Calculated properties

crystal  system  theory  remark  result
amorphous Al2O3 with 7.2 OH/nm²  reaction Mo(CO)6 → Mo(CO)5* + CO at a full inhibitor layer of butylphosphonic acid (bound by BuPO3H2 + OH* → PC4H10O3* + H2O; 5.4 per nm²), less one molecule per cell,, 1.11 nm² supercell, gas pressure 10 Pa  transition-state theory on HSE06-D3(BJ)//r²SCAN+rVV10  not checked against measurements; from a constrained structure, not a true saddle; one patch of a glass that a learned potential made; the reference layer relaxed to a lower form; the slab has a lower form; with estimated vibrations  log k (base 10, k in s⁻¹) for the surface reaction from the adsorbed state at 250 °C -38.8
amorphous HfO2 with 6.7 OH per nm²  reaction [C5H7O2]* + Hf(MeCp)2Me(OMe) → Me* + [C5H7O2]Hf(MeCp)2(OMe)* (Hf(MeCp)2Me(OMe) = methoxo(methyl)bis(methylcyclopentadienyl)hafnium) at a full inhibitor layer of acetylacetone (enol) (bound by Hacac + OH* → C5H7O2* + H2O; 3.3 per nm²), less one molecule per cell,, 1.19 nm² cell, gas at 10 Pa  transition-state theory on optB88-vdW//r²SCAN+rVV10  not checked against measurements; one patch of a glass that a learned potential made; with estimated vibrations  log k (base 10, k in s⁻¹) for the surface reaction from the adsorbed state at 250 °C -12.8
amorphous SiO2 with 4.1 OH per nm²  reaction WF6 → WF5* + F* at a full inhibitor layer of bis(dimethylamino)dimethylsilane (bound by SiMe2(NMe2)2 + H* → SiC4H12N* + C2H7N; 2.1 per nm²), less one molecule per cell,, 1.45 nm² cell, gas at 10 Pa  transition-state theory on rev-vdW-DF2//r²SCAN+rVV10  not checked against measurements; one patch of a glass that a learned potential made; the reference layer relaxed to a lower form; the slab has a lower form; with estimated vibrations  log k (base 10, k in s⁻¹) for the surface reaction from the adsorbed state at 400 °C -2.6
Ru(0001) (clean surface)  reaction [C4H10O3P]H* + RuCp2 → [C4H10O3P]Ru(C5H5)* + CpH (RuCp2 = bis(cyclopentadienyl)ruthenium) at a full inhibitor layer of butylphosphonic acid (bound by BuPO3H2 → PC4H10O3* + ½ H2; 5.7 per nm²), less one molecule per cell,, 1.57 nm² supercell, gas pressure 10 Pa  transition-state theory on rev-vdW-DF2//r²SCAN+rVV10  not checked against measurements; from a constrained structure, not a true saddle; the reference layer relaxed to a lower form; with estimated vibrations  log k (base 10, k in s⁻¹) for the surface reaction from the adsorbed state at 250 °C -19.9
amorphous Si3N4 with 4.3×10¹⁴ cm⁻² NH2 and 4.3×10¹⁴ cm⁻² NH  reaction RuCpEt(CO)2 → RuC9H10O2* (in which the surface's Si-N bond parts; RuCpEt(CO)2 = dicarbonyl(cyclopentadienyl)(ethyl)ruthenium) at a full inhibitor layer of acetylacetone (enol) (bound by Hacac + NH2* → C5H7O2* + NH3; 3.4 per nm²), less one molecule per cell,, 1.16 nm² supercell, gas pressure 10 Pa  transition-state theory on optB88-vdW//r²SCAN+rVV10  not checked against measurements; its edge-sharing tetrahedra may be unusually reactive; one patch of a glass that a learned potential made; the slab has a lower form; with estimated vibrations  log k (base 10, k in s⁻¹) for the surface reaction from the adsorbed state at 250 °C -10.0
bare W(110)  reaction [C2H3O2]* + Zr(NMe2)4 → NMe2* + [C2H3O2]Zr(NMe2)3* (Zr(NMe2)4 = tetrakis(dimethylamido)zirconium) at a full inhibitor layer of acetic acid (bound by AcOH → C2H3O2* + ½ H2; 7.4 per nm²), 1.48 nm² cell, gas at 10 Pa  transition-state theory on rev-vdW-DF2//r²SCAN+rVV10  not checked against measurements; from a constrained structure, not a true saddle; with estimated vibrations  log k (base 10, k in s⁻¹) for the surface reaction from the adsorbed state at 250 °C -63.2